Calculated properties

With optB88-vdW//rev-vdW-DF2, we obtain for H loss from cyclo[C(CHCH3)CHCHCHCHCH]* to the surface, giving cyclo[C(CHCH2)CHCHCHCHCH]* + H*, on Ru(10-11) (remark: not checked against measurements) a reaction energy (each species adsorbed separately) of -0.42 eV.